CdMgTe$_{2}$(11-20) surface in R3m, no. 160, film thickness 4.6 Å | PET-OMAD-S (machine-learned potential) | surface energy 0.27 J/m2
Na2TaNbO6 in R3 | MACE-MPA-0+D3(BJ) (machine-learned potential) | shear modulus (Hill average) 42.70 GPa | Young's modulus (Hill average) 109.2 GPa | highest zone-centre vibration of the computed cell 782.8 cm⁻¹ | energy of mixing from NaNbO3 and NaTaO3 in the R-3 structure -2.574 meV/atom | Poisson's ratio (Hill average) 0.279 | longitudinal speed of sound in a polycrystal 5.115 km/s
NbCo3 in P63/mmc, (0001) surface, 6.2 Å film | GGA-PBE | density of states within about 0.2 eV of the Fermi level 1.892 states/eV per atom
SnZnAg$_{2}$O$_{4}$ in P-3m1, no. 164 | PW91 (remark: doubtful: the average over energy may be far from the value at the Fermi level itself, and can even change the other way) | density of states within about 0.4 eV of the Fermi level 0.426 states/eV per atom
Hf2N2Se in P-3m1, (10-11) surface, 8.4 Å film | GGA-PBEsol | work function 3.44 eV
NaBaP in P-62m | PW91 | computed smallest direct gap 0.891 eV
calcite-type aluminium orthoborate | r²SCAN+rVV10 | computed widest gap near the Fermi level 6.823 eV | computed gap between filled and empty levels 6.823 eV
zirconium silicon sulfide in P4/nmm, no. 129, selenium dopant on a sulfur site, substituted fraction x = 1/8 | TPSS (remark: doubtful: it includes the strain energy of another functional's geometry) | substitution energy 0.52 eV
PtPdGeSi in Pmn2$_{1}$, no. 31 | GGA-PBEsol | density 10.84 g/cm³ | mean distance to the nearest neighbour 2.450 Å | lattice constant a 3.570 Å | lattice constant b 5.700 Å | lattice constant c 6.058 Å | mean distance from Pd to its 10 nearest neighbours 2.698 Å
SnSiO$_{4}$ in P2$_{1}$/c, no. 14 | HSE | computed band gap 3.99 eV
MnCuSb in I-4m2, no. 119, neutral oxygen interstitial defect, 24-atom supercell, referenced to the pure elements | DFT-LDA (remark: doubtful: it includes the strain energy of another functional's geometry) | formation energy -1.22 eV
titanium monosilicide, (001) slab, approximately 10 Å thick, with Cu on the outermost Si sites | GGA-PBEsol | mean distance to the nearest neighbour 2.439 Å | height between the outermost atoms 8.897 Å | distance from a replaced site to the nearest atom of the rest of the film 2.323 Å
PbCa$_{3}$F$_{8}$ in P4/mmm, no. 123, neutral calcium vacancy (site 2 of 2), periodic cell with 24 atoms | GGA-PBE | mean outward shift of the defect site's first shell of neighbours 0.183 Å | largest shift of a host atom 0.652 Å
rhodochrosite (MnCO3) in R-3c | r²SCAN | lattice constant a 4.775 Å | lattice constant c 15.51 Å; vs experiment: a = 4.769, c = 15.654 Å (rhodochrosite, natural crystal, about 91 mol% MnCO3 with Fe, Mg, Ca)
SnSi$_{4}$C$_{3}$Ge$_{2}$ in P3m1, no. 156, neutral germanium on the silicon site (site 1 of 4), periodic cell with 30 atoms | LAK | density of states within about 0.4 eV of the Fermi level 0.137 states/eV per atom
HfNi, (010) film, about 15 Å thick | PW91 | density of states within about 0.2 eV of the Fermi level 0.731 states/eV per atom